{"formula": "ZnSe", "sg": "F-43m", "case": "Li on Zn's site at the intrinsic stacking fault on (111), charge -1", "xc": "HSE06 on r2SCAN geometries", "remark": "not checked against measurements", "segregation energy (on the site nearest the fault plane, negative if bound, from the side of the polar fault on which the guest's energy is lower) [eV]": 0.004, "segregation energy (on the lowest site near the fault, negative if bound, from the side of the polar fault on which the guest's energy is lower) [eV]": -0.004}
{"formula": "bare TiN(100)", "case": "MoO2Cl2 adsorbed on a full inhibitor layer of HCOOH (bound by HCOOH → CHO2* + ½ H2; 5.6 per nm²), 1.78 nm² cell", "xc": "rev-vdW-DF2//r2SCAN+rVV10", "remark": "not checked against measurements", "molecular adsorption energy (negative if bound) [eV]": -0.46}
{"formula": "ZnO (P63mc) with Ga on 2.08% of the Zn sites (8.8×10²⁰ cm⁻³)", "case": "periodic array of neutral dopants, at the undoped r2SCAN lattice, no spin-orbit coupling", "xc": "HSE06 on r2SCAN geometries", "remark": "not checked against measurements", "band velocity relative to the undoped band's (corrected for the array's band folding, at the Fermi surface)": 1.02, "spectral weight kept by the unfolded band (at the Fermi surface) [%]": 99, "share of the band on Ga (at the Fermi surface) [%]": 1.7, "share of the band on the replaced atom before doping (at the Fermi surface) [%]": 1.0}
{"formula": "a-Al2O3 on monolayer MoS2", "case": "O atom (bonded to 1 H at 0.96 Å and 2 Al at 1.80 to 1.86 Å; 1.7 Å into the amorphous Al2O3 from the interface) in a stack", "xc": "r2SCAN ΔSCF on HSE06+D3(BJ) geometries", "remark": "atoms' shifts narrowly missed their lab check; one small model of the interface", "core-level O 1s binding-energy shift (relative to the mean line inside the amorphous Al2O3) [eV]": 1.84}
{"formula": "isolated system of one neutral chlorine atom and one neutral technetium atom", "case": "lowest-energy state found, zero impact parameter, as a function of c.m. collision energy", "xc": "scalar-relativistic r2SCAN", "remark": "not checked against measurements; r2SCAN's free Tc atom has a configuration that isn't the lowest in CCSD(T)", "distance of closest approach (at 1 eV) [Å]": 1.695, "distance of closest approach (at 3 eV) [Å]": 1.632, "distance of closest approach (at 10 eV) [Å]": 1.486, "distance of closest approach (at 30 eV) [Å]": 1.280, "distance of closest approach (at 100 eV) [Å]": 1.019}
{"formula": "the gas-phase reaction AsH2(tBu) + HF → AsH2F + isobutane", "xc": "r2SCAN-D4//PBE0-D3(BJ)", "remark": "not checked against measurements; the barrier from the reactants' complex may be much higher", "activation enthalpy at 298 K (one step, from separated reactants) [kJ/mol]": 202.8}
{"formula": "HCl + Si(OH)3(OB(OH)2) → BCl(OH)2 + Si(OH)4 (in water)", "case": "undissociated solutes at 1 mol L⁻¹ in pure water, no explicit solvent molecules", "xc": "PBE0-D3(BJ)/SMD//B3LYP-D4", "remark": "checked against only a few measurements", "Gibbs energy of reaction at 25 °C [kJ/mol]": 21.2}
{"formula": "Cu(111) (clean) vs. a-HfO2 (6.7 OH nm⁻²)", "case": "initial uptake of (cyclopentadienyl)tris(dimethylamido)hafnium after the inhibitor diethyl sulfide (100 Pa; a layer with a one-molecule gap in each cell wherever it stays), partial pressure of the precursor: 10 Pa", "xc": "transition-state theory on r2SCAN+rVV10 (no better than guessing on published processes)", "remark": "this method missed its lab check on sticking probabilities; first steps on ideal surfaces, not a film's selectivity; one patch of a glass that a learned potential made; this approach missed its lab check on selectivity; uptake on Cu(111) is rough", "log10 of the uptake rate on Cu(111) over that on HfO2 (150 °C)": 0.0, "log10 of the uptake rate on Cu(111) over that on HfO2 (250 °C)": -4.6, "log10 of the uptake rate on Cu(111) over that on HfO2 (350 °C)": -0.8}